DFT results

1. surface reaction Hacac(ads) → acac(ads) + H(ads) on Mo(110), Hacac: acetylacetone (enol), acac: acetylacetonate: rev-vdW-DF2 (remark: this method missed its lab check) activation barrier from the adsorbed reactant 0.58 eV, energy of the transition state relative to the gas-phase reactant -1.98 eV
2. the reaction cyclo[C(CH2CH3)CH(O)CHCHCHCH]* → cyclo[C(CH2CH2)CH(O)CHCHCHCH]* + H* on Ru(10-15): rev-vdW-DF2 (remark: this method missed its lab check) activation barrier from the adsorbed reactant 0.44 eV